Cd2ZnS3 [Imm2]
functional: r²SCAN
phonon thermal conductivity κph in the direction where it is highest, from the Boltzmann equation with r2SCAN at 300 K: 11.01 W/(m·K)
r2SCAN isotope effect P = (κ_pure − κ_nat)/κ_nat on the lattice thermal conductivity at 300 K: 4.42 %

Ag2MnGeS4 [I-4, No. 82]
functional: r²SCAN
B0: 61 GPa

HfSe3 [P21/m, No. 11]
functional: r2SCAN+rVV10
phonon thermal conductivity κph in the direction where it is highest, from the Boltzmann equation with r2SCAN at 300 K: 8.01 W/(m·K)

ScTiSn [P4/nmm]
functional: r²SCAN
calculated bandgap energy: 0.00 eV

Fe2B7 [Pbam]
functional: r²SCAN
V/N: 7.2 Å³ per atom

Sr4BiNTe [I4mm, No. 107]
functional: r2SCAN+rVV10
mass density: 5.30 g/cm^3
decomposition energy (negative if stable): 31 meV atom⁻¹
E_coh per atom: 3.86 eV atom⁻¹

(331) Heusler Ni2HfAl surface, no spin
functional: r²SCAN
WF: 4.34 eV

orthorhombic CaVO3 [Pnma]
functional: r2SCAN, from the optical spectrum
Drude plasma frequency: 2.26 eV

CrTaO4 [I41md, No. 109]
functional: r2SCAN+rVV10, with HSE06's ε∞
maximum phonon frequency ω_max at Γ (with NAC): 862 cm⁻¹

Nb2WSi2 [P4/mbm], (221) surface
functional: r²SCAN
E_surf: 2.21 J/m^2

Co5SiB2 [I4/mcm, No. 140]
functional: r²SCAN
remark: the magnetic order is undecided
magnetic moment per atom: 0.69 μB/atom

MnFe3Ga2 [C2/c, No. 15]
functional: r²SCAN
magnetic moment per atom: 1.66 μB/atom

Cd2GeS4 [I-42m, No. 121]
functional: r2SCAN+rVV10
mass density: 4.08 g/cm^3
decomposition energy (negative if stable): 6 meV atom⁻¹
E_coh per atom: 3.34 eV atom⁻¹

Sc2Ni2Sn [P4/mbm, No. 127]
functional: r2SCAN, with independent particles
k_film(193 nm): 2.11
n_film(193 nm): 1.19

CaSn2P2 [P63/mmc]
functional: r2SCAN+rVV10
ΔHf: -0.55 eV atom⁻¹

chalcopyrite CdSiAs2 [I-42d]
functional: AMSET without the carriers' screening of phonons (r2SCAN's bands fitted to HSE06's, with spin-orbit coupling)
fraction of electron scattering due to polar phonons in the pure crystal at 300 K: 95 %
best-to-worst-axis S²σ ratio at 300 K from AMSET, at the electron concentration that maximizes the best-axis S²σ: 1.1
peak n-type thermoelectric power factor S²σ at 300 K along the most favorable axis, from AMSET: 8.4 μW/(cm K²)
σ (AMSET, ne = 10¹⁹ cm⁻³, T = 300 K): 1286 S/cm
μn from AMSET at 300 K and 10¹⁹ electrons/cm³: 803 cm²/(V s)